Calculated properties

Compound, Symmetry, Method, Result, measured
Sr3YbIrO6, R-3c, r2SCAN shifted to the HSE06 gap, refractive index extrapolated to infinite wavelength 2.08; optical dielectric constant 4.32; real part of the complex refractive index at 589 nm 2.18; long-wavelength refractive-index anisotropy 0.362; optical birefringence at 589 nm 0.529; V-number 9.6, -
ordered Mg0.75Zn0.25O, Cmmm, r2SCAN shifted to the HSE06 gap, refractive index extrapolated to infinite wavelength 1.77; optical dielectric constant 3.12; real part of the complex refractive index at 589 nm 1.79; long-wavelength refractive-index anisotropy 0.002; optical birefringence at 589 nm 0.002; V-number 56, -
BaBe2As2, I4/mmm, r2SCAN shifted to the HSE06 gap, "refractive index extrapolated to infinite wavelength 3.21; optical dielectric constant 10.3; real part of the complex refractive index at 589 nm 3.29; long-wavelength refractive-index anisotropy 0.195; optical birefringence at 589 nm 0.338; E_onset (direct absorption, α = 1/μm) 0.81 eV", -
NaLiB2N2H10, P-1, r2SCAN+rVV10 shifted to the HSE06 gap, refractive index extrapolated to infinite wavelength 1.56; optical dielectric constant 2.44; real part of the complex refractive index at 589 nm 1.58; long-wavelength refractive-index anisotropy 0.012; optical birefringence at 589 nm 0.014; V-number 52, -
Li2Si2O5, Ccc2, r2SCAN shifted to the HSE06 gap, refractive index extrapolated to infinite wavelength 1.53; optical dielectric constant 2.35; real part of the complex refractive index at 589 nm 1.54; long-wavelength refractive-index anisotropy 0.001; optical birefringence at 589 nm 0.001; V-number 82, "refractive index = 1.547 (low-temperature form, at 589 nm, least principal value)"
Na4BaPd3F12, Im-3, r2SCAN shifted to the HSE06 gap, "refractive index extrapolated to infinite wavelength 1.59; optical dielectric constant 2.53; real part of the complex refractive index at 589 nm 1.61; V-number 42; E_onset (direct absorption, α = 1/μm) 3.83 eV; theoretical onset–gap separation (E_onset − E_gap) 0.02 eV", -
NaYCd2O4, I4/mmm, r2SCAN shifted to the HSE06 gap, "refractive index extrapolated to infinite wavelength 2.04; optical dielectric constant 4.16; real part of the complex refractive index at 589 nm 2.11; long-wavelength refractive-index anisotropy 0.022; optical birefringence at 589 nm 0.029; E_onset (direct absorption, α = 1/μm) 2.95 eV", -
SrAs, P-62m, r2SCAN+rVV10 shifted to the HSE06 gap, "refractive index extrapolated to infinite wavelength 2.73; optical dielectric constant 7.45; real part of the complex refractive index at 589 nm 3.28; long-wavelength refractive-index anisotropy 0.681; optical birefringence at 589 nm 1.303; E_onset (direct absorption, α = 1/μm) 1.98 eV", -
Rb5GaBr6, C2/m, r2SCAN+rVV10 shifted to the HSE06 gap, refractive index extrapolated to infinite wavelength 1.71; optical dielectric constant 2.92; real part of the complex refractive index at 589 nm 1.75; long-wavelength refractive-index anisotropy 0.001; optical birefringence at 589 nm 0.002; V-number 25, -
BiScWO6, P-31c, r2SCAN shifted to the HSE06 gap with spin–orbit coupling, "refractive index extrapolated to infinite wavelength 2.40; optical dielectric constant 5.78; real part of the complex refractive index at 589 nm 2.56; long-wavelength refractive-index anisotropy 0.015; optical birefringence at 589 nm 0.004; E_onset (direct absorption, α = 1/μm) 2.94 eV", -
CaThN2, I4_1/amd, r2SCAN shifted to the HSE06 gap, "refractive index extrapolated to infinite wavelength 2.54; optical dielectric constant 6.47; real part of the complex refractive index at 589 nm 2.78; long-wavelength refractive-index anisotropy 0.013; optical birefringence at 589 nm 0.049; E_onset (direct absorption, α = 1/μm) 2.40 eV", -
NaGeVSe3, P21/m, r2SCAN+rVV10 shifted to the HSE06 gap, "refractive index extrapolated to infinite wavelength 3.72; optical dielectric constant 13.9; real part of the complex refractive index at 589 nm 3.47; long-wavelength refractive-index anisotropy 1.150; optical birefringence at 589 nm 1.100; E_onset (direct absorption, α = 1/μm) 0.29 eV", -
Tb3O2(SeO3)2Cl, Pnma, r2SCAN shifted to the HSE06 gap, refractive index extrapolated to infinite wavelength 1.87; optical dielectric constant 3.51; real part of the complex refractive index at 589 nm 1.90; long-wavelength refractive-index anisotropy 0.049; optical birefringence at 589 nm 0.053; V-number 43, -
Mg2WMoO6, P21/c, r2SCAN+U shifted to the HSE06 gap, "refractive index extrapolated to infinite wavelength 2.32; optical dielectric constant 5.38; real part of the complex refractive index at 589 nm 2.69; long-wavelength refractive-index anisotropy 0.194; optical birefringence at 589 nm 0.651; E_onset (direct absorption, α = 1/μm) 1.76 eV", -
C32H36AsClNO4Rh, P1, r2SCAN+rVV10 shifted to the HSE06 gap, refractive index extrapolated to infinite wavelength 1.76; optical dielectric constant 3.10; real part of the complex refractive index at 589 nm 1.80; long-wavelength refractive-index anisotropy 0.100; optical birefringence at 589 nm 0.110; V-number 27, -
beta-ZrNI, -, r2SCAN shifted to the HSE06 gap with spin–orbit coupling, "refractive index extrapolated to infinite wavelength 2.62; optical dielectric constant 6.84; real part of the complex refractive index at 589 nm 2.80; long-wavelength refractive-index anisotropy 0.018; optical birefringence at 589 nm 0.025; E_onset (direct absorption, α = 1/μm) 2.55 eV", -
Na2NpF6, C2, r2SCAN shifted to the HSE06 gap, refractive index extrapolated to infinite wavelength 1.53; optical dielectric constant 2.35; real part of the complex refractive index at 589 nm 1.55; long-wavelength refractive-index anisotropy 0.013; optical birefringence at 589 nm 0.014; V-number 65, -
hilgardite-type Ca2B5O9Br, -, r2SCAN shifted to the HSE06 gap, refractive index extrapolated to infinite wavelength 1.65; optical dielectric constant 2.71; real part of the complex refractive index at 589 nm 1.66; long-wavelength refractive-index anisotropy 0.009; optical birefringence at 589 nm 0.009; V-number 66, -
AcBS3, Pna2_1, r2SCAN shifted to the HSE06 gap, refractive index extrapolated to infinite wavelength 2.30; optical dielectric constant 5.28; real part of the complex refractive index at 589 nm 2.39; long-wavelength refractive-index anisotropy 0.093; optical birefringence at 589 nm 0.101; V-number 19, -
AgPb2PaS5, Cmc2_1, r2SCAN shifted to the HSE06 gap with spin–orbit coupling, "refractive index extrapolated to infinite wavelength 2.87; optical dielectric constant 8.25; real part of the complex refractive index at 589 nm 3.30; long-wavelength refractive-index anisotropy 0.243; optical birefringence at 589 nm 0.352; E_onset (direct absorption, α = 1/μm) 2.15 eV", -
Tm2Cu(SO4)2(TeO3)2, P-1, r2SCAN shifted to the HSE06 gap, refractive index extrapolated to infinite wavelength 1.78; optical dielectric constant 3.16; real part of the complex refractive index at 589 nm 1.80; long-wavelength refractive-index anisotropy 0.086; optical birefringence at 589 nm 0.095; V-number 57, -
Cs2FeVS4, Fddd, r2SCAN+rVV10 shifted to the HSE06 gap, "refractive index extrapolated to infinite wavelength 2.18; optical dielectric constant 4.77; real part of the complex refractive index at 589 nm 2.37; long-wavelength refractive-index anisotropy 0.434; optical birefringence at 589 nm 0.675; E_onset (direct absorption, α = 1/μm) 2.94 eV", -
IrAsP, P2_1, r2SCAN shifted to the HSE06 gap, "refractive index extrapolated to infinite wavelength 3.90; optical dielectric constant 15.2; real part of the complex refractive index at 589 nm 4.80; long-wavelength refractive-index anisotropy 0.099; optical birefringence at 589 nm 0.391; E_onset (direct absorption, α = 1/μm) 1.92 eV", -
Rb4IrO4, C2/m, r2SCAN shifted to the HSE06 gap, "refractive index extrapolated to infinite wavelength 1.86; optical dielectric constant 3.48; real part of the complex refractive index at 589 nm 1.95; long-wavelength refractive-index anisotropy 0.255; optical birefringence at 589 nm 0.321; E_onset (direct absorption, α = 1/μm) 2.42 eV", -
C6H12Cl2GeSe2, Cmc2_1, r2SCAN+rVV10 shifted to the HSE06 gap, refractive index extrapolated to infinite wavelength 1.97; optical dielectric constant 3.87; real part of the complex refractive index at 589 nm 2.07; long-wavelength refractive-index anisotropy 0.303; optical birefringence at 589 nm 0.461; V-number 11, -
KScPuBr6, P-31c, r2SCAN+rVV10 shifted to the HSE06 gap, "refractive index extrapolated to infinite wavelength 2.31; optical dielectric constant 5.33; real part of the complex refractive index at 589 nm 1.43; long-wavelength refractive-index anisotropy 0.680; optical birefringence at 589 nm 0.736; E_onset (direct absorption, α = 1/μm) 1.00 eV", -
BiGa2CrO6, C2/c, r2SCAN+U shifted to the HSE06 gap, refractive index extrapolated to infinite wavelength 2.08; optical dielectric constant 4.35; real part of the complex refractive index at 589 nm 2.15; long-wavelength refractive-index anisotropy 0.111; optical birefringence at 589 nm 0.117; V-number 23, -
ordered In0.125Ga0.875As, F-43m, r2SCAN shifted to the HSE06 gap, "refractive index extrapolated to infinite wavelength 3.31; optical dielectric constant 10.9; real part of the complex refractive index at 589 nm 3.79; E_onset (direct absorption, α = 1/μm) 1.11 eV; theoretical onset–gap separation (E_onset − E_gap) 0.05 eV; E_onset (direct absorption, α = 10/μm) 2.49 eV", -
NaGd2RuO6, P2_1/c, r2SCAN shifted to the HSE06 gap, refractive index extrapolated to infinite wavelength 2.24; optical dielectric constant 5.00; real part of the complex refractive index at 589 nm 2.35; long-wavelength refractive-index anisotropy 0.068; optical birefringence at 589 nm 0.076; V-number 12, -
Rb4Y3PuO8, R-3m, r2SCAN shifted to the HSE06 gap, "refractive index extrapolated to infinite wavelength 1.88; optical dielectric constant 3.53; real part of the complex refractive index at 589 nm 1.97; long-wavelength refractive-index anisotropy 0.086; optical birefringence at 589 nm 0.108; E_onset (direct absorption, α = 1/μm) 2.31 eV", -
thortveitite-type Mg2As2O7, -, r2SCAN shifted to the HSE06 gap, refractive index extrapolated to infinite wavelength 1.70; optical dielectric constant 2.90; real part of the complex refractive index at 589 nm 1.72; long-wavelength refractive-index anisotropy 0.017; optical birefringence at 589 nm 0.018; V-number 56, -
NaGeAs3, P21/m, r2SCAN+rVV10 shifted to the HSE06 gap, "refractive index extrapolated to infinite wavelength 3.33; optical dielectric constant 11.1; real part of the complex refractive index at 589 nm 3.64; long-wavelength refractive-index anisotropy 0.594; optical birefringence at 589 nm 1.019; E_onset (direct absorption, α = 1/μm) 0.94 eV", -